Crystal & Space group & System & Functional & Remark & Result \\
\hline
formation of Al(CH3CH(CH2)CH3)* and F* from Al(CH3CH(CH2)CH3)F* on the Al-terminated (110) facet of Al3Ti & - & - & rev-vdW-DF2 & this method puts whole depositions too far uphill & reaction energy (each species adsorbed separately) 0.44 eV \\
amorphous SiO2 surface with an OH density of 4.1 nm⁻² & - & reaction O-H* + InCp → O-In* + CpH (InCp = (cyclopentadienyl)indium), at a gas pressure of 10 Pa, in a 1.45 nm² simulation cell & transition-state theory on optB88-vdW//r²SCAN+rVV10 & not checked against measurements; one patch of a glass that a learned potential made; the slab has a lower form & Arrhenius activation energy of desorption of the gaseous product (250 °C) 0.55 eV; log10 of the rate constant of desorption of the gaseous product in s⁻¹ (250 °C) 10.5 \\
reaction Al(acac)* → Al* + acac* on Al/Rh-terminated RhAl(110) & - & acac: acetylacetonate & harmonic transition-state theory on RPBE//rev-vdW-DF2 & the saddle has no imaginary mode on a rigid slab; the barrier may be too low, as DFT didn't follow the whole path; DFT didn't follow the whole path & log10 of the forward rate constant in s⁻¹ (200 °C) -22.0; log10 of the forward rate constant in s⁻¹ (300 °C) -16.2; log10 of the forward rate constant in s⁻¹ (400 °C) -12.1; log10 of the backward rate constant in s⁻¹ (300 °C, per site at unit coverages) 6.8 \\
AlH3(N(CH3)3) adsorbed on Al-terminated RuAl(100) precovered with 16.7 O per nm² & - & surface cell area 1.07 nm² & RPBE//rev-vdW-DF2 & the same calculation in rev-vdW-DF2 missed its lab check on clean surfaces; the surface itself rearranges; the layer rearranges into a lower form than its reference; an adsorbed state may be short-lived; it may split as it lands; the layer has a lower arrangement that the search missed; it binds differently on the clean surface & change in adsorption energy from the clean surface (positive if weaker) 1.42 eV \\
hexagonal MoSi2 & - & Ru interstitial defect, μi = μi(pure element) for every species & rev-vdW-DF2 with HSE06 band edges & an unsure finite-size correction; a lower state may be missing; not checked against measurements & formation energy with Fermi level in mid gap 4.63 eV; most stable charge with Fermi level in mid gap -2 e \\
Ta3N5 & Cmcm & interstitial B & r2SCAN & - & Bader charge of the B atom (defect charge +3) 2.26 e \\
amorphous In-Ga-Zn oxide (In:Ga:Zn = 4:1:1) & - & Ga atom (neighbours O at 1.78, 1.84, 1.85 and 1.87 Å; nearest metal Zn at 2.70 Å; 2.51 Å from the defect) at interstitial H (charge 0; as H on metal; nearest metals Zn at 1.8 Å, Zn at 2.3 Å, Zn at 2.3 Å, Ga at 2.3 Å and Ga at 2.5 Å) & r2SCAN & a learned potential made the glass; the structure isn't a minimum in HSE06; this method's Ga and In couplings were 30 to 70% too small in two measured radicals; the isotropic part lacks core polarization; this form is never the stable one in HSE06 & isotropic ⁶⁹Ga hyperfine coupling -37.1 MHz; principal ⁶⁹Ga hyperfine value (smallest in size) -36.2 MHz; principal ⁶⁹Ga hyperfine value (middle in size) -36.6 MHz; principal ⁶⁹Ga hyperfine value (largest in size) -38.6 MHz \\
diamond cubic Si & - & complex formed by a H interstitial defect and Se on a lattice site, charge state +1, C_3v symmetry & PBEsol at r²SCAN's lattice & - & bond length H-Si (at the defect, 64-site cell, one k-point) 1.560 Å \\